{"formula": "CO adsorbed on Ru/Si-terminated CsCl-type RuSi(110) precovered with 6.2 CO per nm²", "case": "0.97 nm² cell", "xc": "rev-vdW-DF2", "remark": "this method missed its lab check on clean surfaces", "adsorption energy (negative values indicate binding) [eV]": -1.38, "ΔE_ads relative to the clean surface (positive = weaker adsorption) [eV]": 0.39}
{"formula": "amorphous InGaZnO4 with 6.9 OH per nm²", "case": "loss peak (mostly the N-H stretch of hydrogen-bonded NH bonded to C and Si) in the infrared difference spectrum (after less before, reacting groups only, field normal to the surface, 20 cm-1 line width) of the step O-H* + O-SiH2(NHtBu)* → (O)2SiH2* + tBuNH2 (earlier: SiH2(NHtBu)2 binds at O-H and loses NHtBu as tBuNH2), 1.2 nm² cell", "xc": "r2SCAN+rVV10", "remark": "not checked against measurements; one small patch, and a learned potential made the glass; the product may have lower forms", "per-cell reduction in infrared intensity IIR, from peak height as a single-line equivalent [km/mol]": 82}
{"formula": "AlN in the amorphous state", "case": "reaction Al-N + H2S → Al-SH + H-N of one molecule with one Al-N bond, d(Al–N) = 1.97 Å, chosen as typical, attacked AlN_4 site, leaving N coordinated by 4 Al (89°, 107°, 112° to the bond), clean host, no molecule yet", "xc": "r2SCAN+rVV10", "remark": "a learned potential made the glass", "Bader charge on the attacked Al atom [e]": 2.41, "AIM charge on the departing nitrogen atom [e]": -2.39}
{"formula": "bare Cu(111)", "case": "surface Cu atom (bonded to 9 Cu, and to N of the adsorbate; 0.2 Å above the adsorbate-free surface's top heavy atom) beside intact adsorbed Ge(NMe2)4, coverage 1.14 per nm²", "xc": "PBEsol ΔSCF on r2SCAN+rVV10 geometries", "remark": "its lab check passed, but had no case like this", "Cu 2p3/2 BE (vs. EF, one-point calibration to experiment) [eV]": 932.41, "Cu 2p3/2 BE shift from the substrate signal [eV]": -0.40}
{"formula": "monolayer of MoS2, then modified (added O: 5.7 per nm²)", "case": "recoil ejection of SO2 from the surface, kick along the outward normal to the group SO2 as a whole, which has 2 S-O and 1 S-Mo bonds to the surface and whose S lies 1.18 Å below the highest atom, 1.40 nm² cell at 0 K", "xc": "r2SCAN", "average QTAIM charge of the O atoms directly bonded to it before the impulse [e]": -1.22}
{"formula": "diamond cubic Si", "sg": "Fd-3m", "case": "Ba on Si's site, charge +1, 1 unpaired electron, Ba relaxed off the site, no free-carrier scattering, 1e20 defects/cm³", "xc": "HSE06 (partly with r2SCAN force constants) + T-matrix and Boltzmann transport", "remark": "the same calculation in r2SCAN missed its lab check on dopants that give free carriers; leaves out scattering by the defect's spin or reorientation; from a small supercell, whose images affect the defect strongly; rough, as an atom is too loosely held to be harmonic", "κ_lat(200 K) [W/(m·K)]": 44.1, "κ_lat(400 K) [W/(m·K)]": 32.8, "κ_lat(600 K) [W/(m·K)]": 26.4}
{"formula": "zinc blende boron nitride", "case": "carbon replacing boron paired with magnesium replacing boron, charge -1, spin 1/2, about C1 symmetry, nucleus: N with 3 B at 1.49 to 1.50 Å, 2.09 Å from the atom with the most spin", "xc": "HSE06", "remark": "this charge is never the stable one", "¹⁴N A-tensor eigenvalue of smallest magnitude [MHz]": 62.8, "nitrogen-14 hyperfine interaction tensor eigenvalue with the middle absolute value [MHz]": 62.8, "A(¹⁴N) principal value (largest in magnitude) [MHz]": 92.8, "core-polarization contribution to the ¹⁴N isotropic hyperfine coupling constant [MHz]": -8.84}
{"formula": "Cu(P(CH3)3)(acac) adsorbed on Al/Cu-terminated η2-CuAl(001) (axes b < c < a)", "case": "acac: acetylacetonate", "xc": "rev-vdW-DF2", "remark": "this method missed its lab check on binding energies", "adsorption free energy in the harmonic approximation at 200 °C and 10 Pa [eV]": -1.81, "adsorption free energy in the harmonic approximation at 300 °C and 10 Pa [eV]": -1.51, "adsorption free energy in the harmonic approximation at 400 °C and 10 Pa [eV]": -1.22}
{"formula": "sphalerite-structure GaN:(Be,Sn) with 12.5 at.% Be and 12.5 at.% Sn relative to all cations", "case": "no applied stress, one SQS realization with cell contents Ga36Be6Sn6N48", "xc": "HSE06 on r2SCAN+rVV10 geometries", "remark": "not checked against measurements", "valence band edge relative to the wurtzite VBM, with levels aligned at the anions [eV]": -0.23, "ΔCBM vs. wurtzite, anion alignment [eV]": -0.02}
{"formula": "Al–As bond cleavage in Al(OH)2(H2O)-AsH2 (a cluster model of AlAs) by H3PO4 in aqueous solution", "case": "3 additional explicit water molecules, 1 M etchant, pathway in which the metal first binds the incoming group", "xc": "PBE0-D3(BJ)/SMD//B3LYP-D4", "remark": "this method missed its lab check; the metal has fewer neighbors than in many solids, so may react far more easily than its film; the metal may hold too few waters; ωB97M-V's barriers on metals are below measured ones", "Δ‡G at 25 °C (greatest increase from the reactants or any preceding local minimum) [kJ mol⁻¹]": 38.8, "log10(k_Eyring/s⁻¹) per bond at 25 °C with 1 mol/L etchant": 6.0}
{"formula": "I-doped In2O3 (Ia-3, 4.8×10²⁰ cm⁻³, 1.04% of O sites substituted)", "case": "neutral dopants in a periodic supercell, undoped r2SCAN lattice parameters, without SOC", "xc": "LAK on r2SCAN geometries", "remark": "the same calculation in HSE06 missed its lab check", "Fermi energy measured from the top of the valence band [eV]": 2.760, "absorption-edge blueshift [eV]": 0.851, "electron optical effective mass [m_0]": 0.336, "unscreened plasma frequency [eV]": 1.40}
{"formula": "ruthenium", "sg": "Fm-3m", "case": "pulled along [111] under a steady isostatic pressure of 8 GPa, otherwise free to deform, stress and strain zeroed after pressurization", "xc": "r2SCAN", "remark": "not checked against measurements; in r2SCAN an instability sets in before the peak", "ideal tensile strength (first maximum of the true stress) [GPa]": 58.8, "engineering strain corresponding to the ideal tensile strength [%]": 20}
{"formula": "clean amorphous HfO2 surface", "case": "recoil ejection of O from the surface, one trajectory with 11.13 eV imparted along the outward normal to O lying 1.21 Å below the uppermost atom and held to the surface by 3 O-Hf bonds, 1.19 nm² surface cell at 0 K", "xc": "r2SCAN molecular dynamics", "remark": "a learned potential made the glass", "kinetic energy of O along the surface normal at t = 59.83 fs [eV]": 0.84, "kinetic energy of O along the surface normal at t = 77.35 fs [eV]": 0.60}
{"formula": "the aqueous equilibrium [Mn(C2H7NO)(H2O)4]²⁺ ⇌ [Mn(C2H7NO)(OH)(H2O)3]⁺ + H⁺", "case": "ligand, in any protonation state: ethanolamine", "xc": "r2SCAN-D4/SMD//B3LYP-D4 with 12 explicit outer waters", "remark": "the same calculation in ωB97M-V/SMD missed its lab check; the method's mean absolute error on like measurements is 2.6 log units; a structure keeps a stray imaginary mode", "−log Ka at 25 °C": 5.3}
{"formula": "Zr in place of one Si atom 1.5 Å below the Si-terminated IrSi(011) surface", "case": "axes b < a < c", "xc": "BEEF-vdW on rescaled rev-vdW-DF2 geometries", "remark": "the same calculation in rev-vdW-DF2 missed its lab check on pure metals; a whole plane shifted sideways, so it may depend on the slab's size", "reaction energy ΔE for host + Zr(s) → Zr-substituted host + Si(s) [eV]": 0.74}
{"formula": "first transition state in the aqueous cleavage of the Hf-O bond of Hf(OSiH3)2(OH)-OSiH3 (a cluster model of a silicate of Hf) by H3PO4", "case": "3 further explicit waters, etchant at 1 mol/L, a path on which the metal first binds the new group; at this point: Hf-O forms", "xc": "ωB97M-V/SMD//B3LYP-D4", "WBI of the Hf–O bond to the leaving group": 0.84, "partial charge on the central Hf from IAO population analysis [e]": 1.74, "leaving-oxygen IAO charge [e]": -0.91, "bond order (Wiberg) of the nascent Hf–O bond": 0.11}
{"formula": "rutile titanium dioxide", "sg": "P42/mnm", "case": "rhodium replacing titanium, charge +2, spin 3/2, about C2 symmetry, nucleus: O with 1 Rh at 1.97 Å and 2 Ti at 1.97 to 1.98 Å, 1.97 Å from the atom with the most spin, mean of 2 alike", "xc": "r2SCAN on HSE06 geometries", "remark": "the ground state is unsure; in a test radical the isotropic part was over 25% off the all-electron value", "¹⁷O Fermi contact term [MHz]": -1.55, "anisotropic ¹⁷O hyperfine coupling constant b (A∥ = a + 2b) [MHz]": -1.86}
{"formula": "γ-polytype InSe (R3m) where As occupies 2% of the Se sites, dopant density 3.4 × 10²⁰ cm⁻³", "case": "bulk layered crystal, periodic array of neutral dopants, site beside 3 In (in its layer's lower half, along z), at the undoped r2SCAN+rVV10 lattice, site symmetry 3m", "xc": "r2SCAN on r2SCAN+rVV10 geometries", "remark": "the same calculation in HSE06 missed its lab check; another form is close in energy, and other methods may prefer it", "Δm*_opt/m*_opt due to SOC (undoped host, rigid bands, same p) [%]": 1}
{"formula": "Si monovacancy near the interface between HfO2 and Si(001)", "case": "0.3 Å into the Si from interface 2, the lower (001) face of Si against HfO2, at a site bonded to 2 O + 2 Si", "xc": "r2SCAN", "remark": "one site in one model; one charge is only metastable; includes a wider rearrangement of the stack; not converged with the cell's size; the same calculation in HSE06 missed its lab check", "0/-2 trap level above the silicon valence band edge [eV]": 1.46, "-1/-2 trap level above the silicon valence band edge [eV]": 1.93, "-2/-3 trap level above the silicon valence band edge [eV]": 0.88}
{"formula": "β-Si3N4(0001) with 6.0 NH2 and 6.0 NH per nm²", "case": "Cl atom (in Cl5H5HfN3Si2; bonded to Si; Cl-Si 2.35 Å) of the adsorbed product of the step Hf-N-H* + Si2Cl6 → Hf-N-Si(SiCl3)Cl2* + HCl (earlier: HfCl4 binds at N-H and loses Cl as HCl, then NH3 replaces the grafted group's Cl with NH2, releasing HCl (three times); SiCl3 = trichlorosilyl), coverage 0.67 per nm²", "xc": "r2SCAN ΔSCF on r2SCAN+rVV10 geometries", "remark": "not checked against measurements; the product may have lower forms", "Cl 2p3/2 binding energy shift relative to Cl bonded to Si in gas-phase Si2Cl6 [eV]": -5.21, "initial-state contribution to the Cl 2p3/2 core-level shift relative to Cl bonded to Si in gas-phase Si2Cl6 [eV]": -3.96, "core-hole screening part of the Cl 2p3/2 CLS relative to Cl bonded to Si in an isolated Si2Cl6 molecule [eV]": -1.25}
{"formula": "CF2 on the α-cristobalite SiO2(101) facet with 4.9 Cl atoms per nm²", "case": "associative (non-dissociative) adsorption at 0.61 nm⁻²", "xc": "ωB97M-V//r2SCAN+rVV10", "remark": "not checked against measurements; at best metastable, as a reacted form is lower in r2SCAN+rVV10", "E_ads (negative for stable adsorption) [eV]": -0.23}
{"formula": "clean TiN(100)", "case": "reaction BCl3 → BCl2* + Cl* (dissociative adsorption), surface cell area 1.16 nm²", "xc": "r2SCAN+rVV10", "remark": "this method missed its lab check on barriers", "activation energy with respect to the adsorbed reactant [eV]": 0.12, "ΔETS with reactants at infinite separation as reference [eV]": -2.31, "ΔE‡_rev [eV]": 0.07, "overall kinetic barrier (largest cumulative energy climb between any state and a later one) [eV]": 0.12}
{"formula": "non-crystalline Ga-Zn oxide of metal composition Ga:Zn = 1:1", "case": "O atom (bonded to 1 Ga and 2 Zn; 3.44 Å from the defect) at an O vacancy holding one H (charge +1; as H on metal; the missing O was bonded to 1 Ga and 3 Zn; nearest metals Zn at 1.9 Å, Zn at 1.9 Å, Ga at 2.0 Å, Zn at 2.4 Å and Zn at 3.7 Å)", "xc": "HSE06 on r2SCAN geometries", "remark": "such values missed their lab check; a learned potential made the glass", "¹⁷O C_Q [MHz]": 5.53}
{"formula": "non-crystalline Ga-Zn oxide of metal composition Ga:Zn = 1:2", "case": "10 non-hydroxyl O atoms (those within 4 Å of the defect) at interstitial H (charge -1; as a hydroxyl; nearest metals Zn at 2.5 Å, Zn at 2.6 Å, Ga at 2.7 Å, Zn at 2.7 Å and Ga at 2.7 Å)", "xc": "r2SCAN", "remark": "not checked against measurements; a learned potential made the glass; metals trap two of the electrons, and in HSE06 such forms are almost never as stable as charge +1; includes a lasting rearrangement of the glass; without the cell's charged background, about 0.2 eV higher per unit of positive charge", "average initial-state O 1s core-level binding energy shift relative to the same atoms in the defect-free structure [eV]": -0.11}
{"formula": "Ge(100)-(2×1), with one OH and one H on each dimer, and every OH on the same side of the row", "case": "etch step (*Ge)2(*GeH)Ge(OH) + HCl(g) → (*Ge)2GeCl(OH) + *GeH2 (HCl breaking the Ge-Ge dimer bond), at the Ge that starts bonded to O at 1.80, Ge at 2.44, Ge at 2.45 and Ge at 2.51 Å, whose 2.51 Å bond breaks, 1.28 nm² cell", "xc": "RPBE//r2SCAN+rVV10", "remark": "r2SCAN+rVV10 missed its lab check on barriers; a higher saddle may lie on the way; a lower path may exist; a proton is already shared or passed in the adsorbed state", "reaction barrier measured from the adsorbed initial state [eV]": 1.50}
{"formula": "Ta substituting for Sc at the Σ5 (310)[001] symmetric tilt grain boundary in L1_2-Al3Sc", "case": "one impurity atom per 1.06 nm²", "xc": "PBEsol", "remark": "not checked against measurements", "segregation energy at the most stable site, relative to a substitutional site in bulk Al3Sc (negative = favorable segregation) [eV]": -0.46}
{"formula": "cobalt disilicide", "sg": "Fm-3m", "case": "freestanding 1.13-nm-thick (110)-oriented thin film, 6 atomic planes, ordered array of 5 H adatoms per nm² on the upper surface, at 300 K, current flow in the [1-10] direction", "xc": "r2SCAN", "remark": "not checked against measurements", "ballistic conductance divided by width (Gb/W) [G₀/nm]": 9.85, "ballistic electrical conductance divided by cross-section area [×10¹⁵ S/m²]": 0.677, "ratio of ballistic conductance per cross-sectional area to that of the bulk": 0.848, "conductivity ratio σ/σ_bulk assuming equal, constant relaxation times": 0.621, "ballistic conductance normalized to the clean-film value in the same crystallographic direction": 1.04}
{"formula": "substitutional fluorine impurity (F_O) in amorphous In-Ga-Zn-O of composition In:Ga:Zn = 2:3:1", "case": "O site, defect-free cell: d(O–Ga) = 1.91 Å, d(O–Zn) = 1.95, 1.98 Å, d(O–In) = 2.20 Å", "xc": "HISS", "remark": "a learned potential made the glass; not checked against measurements; one site in one model; a lower form of another sort isn't counted", "Fermi level, counted upwards from the conduction band minimum, at which the ion takes two electrons and parts into a neutral O vacancy and a distant ion (charge +1) [eV]": -0.20}
{"formula": "reaction Ni(acac)2(g) + 6 HCOOH(g) → Ni(s) + 16 CO(g) + 13 H2(g)", "case": "acac: acetylacetonate", "xc": "ωB97M-V with measured sublimation enthalpies", "remark": "this method missed its lab check", "298 K reaction enthalpy [eV]": 13.53}
{"formula": "wurtzite AlN with Mg on 8.33% of the cation sites and Zr on 8.33% of the cation sites", "case": "(0001) film at +3% biaxial strain, one quasi-random Al40Mg4Zr4N48 cell, uniform polarization reversal through the layered hexagonal structure", "xc": "r2SCAN+rVV10", "volume per cation site (TS) [Å³]": 20.09, "c/a ratio at the saddle point": 1.327, "calculated Eg (at the transition state) [eV]": 2.06}
{"formula": "magnesium oxide", "case": "argon at an interstitial site, ground-state configuration along the migration path", "xc": "r2SCAN", "remark": "a rival form or path lies close; not checked against measurements", "relaxation volume in charge state 0 [Å³]": 34.5}
{"formula": "a free-standing (100) film of 8 cation layers cut from tetragonal (P42/nmc) Hf0.5Zr0.5O2", "case": "indexed on a 3.6 × 3.6 × 5.2 Å cell, Hf and Zr in alternate planes, bare", "xc": "PBEsol on r2SCAN+rVV10 geometries", "remark": "not checked against measurements; it may have no barrier to the lower form; only metastable", "surface energy (mean of both faces) [J/m^2]": 1.55, "energy with respect to the bulk monoclinic (P21/c) phase [meV per cation]": 555.1}